Computed values

compound  system  method  Δz of SiBr at 9.59 fs [Å]  Δz of SiBr at 19.66 fs [Å]  Δz of SiBr at 30.09 fs [Å]  Δz of SiBr at 42.84 fs [Å]  Δz of SiBr at 54.34 fs [Å]  Δz of SiBr at 66.46 fs [Å]
(100) silicon substrate, originally bare with buckled dimers in a p(2×2) pattern, that has taken up 6.8 × 10¹⁴ Br atoms cm⁻²  recoil ejection of SiBr from the surface, kick along the outward normal to the group SiBr as a whole, which has 3 Si-Si bonds to the surface and whose Si lies 2.10 Å below the highest atom, 1.18 nm² cell at 0 K, one trajectory after a recoil of 16.57 eV  r2SCAN molecular dynamics  0.52  1.03  1.52  2.07  2.54  3.02